First-principles data

[r²SCAN] FeAsF₆ in R3̄, no. 148 (remark: not the ground state): electron effective mass = 1.94 electron masses
[optB88-vdW] ordered Rb₀.₅K₀.₅NaSe₀.₇₅S₀.₂₅ in I4mm, no. 107: electron effective mass = 0.25 electron masses
[r²SCAN+D3(BJ)-ATM] ScNa₂PS₄ in P2/m, no. 10: electron effective mass = 0.30 electron masses
[PBEsol] ordered Cd₀.₂Zn₀.₈Se₀.₂Te₀.₈ in R3m, no. 160: electron effective mass = 0.07 electron masses
[r²SCAN] Cu2AlBSe4 in I-4: electron effective mass = 0.16 electron masses
[r²SCAN] Zn₂HgBeMg₂Te₃S₃ in P1, no. 1: electron effective mass = 0.20 electron masses
[rev-vdW-DF2] TlRhF6 in R-3: electron effective mass = 1.04 electron masses
[PBEsol] Fr2Au6SeS3 in Cm (remark: doubtful): electron effective mass = 0.32 electron masses
[WC] Sn₃AsO₄F₃ in R3, no. 146: electron effective mass = 0.89 electron masses
[optB86b-vdW] AgZn2AlSe4 in I-42m: electron effective mass = 0.10 electron masses
[MVS] MgHgPb2P4 in I-4: electron effective mass = 0.07 electron masses
[r²SCAN+rVV10] InNaK₂I₄ in P2/m, no. 10: electron effective mass = 0.51 electron masses
[SCAN+rVV10] LiInSi2O6 in C222: electron effective mass = 0.57 electron masses
[r²SCAN] SrLiSb in P4/nmm, no. 129 (remark: doubtful): electron effective mass = 0.21 electron masses
[PBEsol+D3(BJ)] ordered Mg₀.₅Hg₀.₅S in Cm, no. 8: electron effective mass = 0.16 electron masses
[PBEsol] Mg2CdP2 in P3m1: electron effective mass = 0.24 electron masses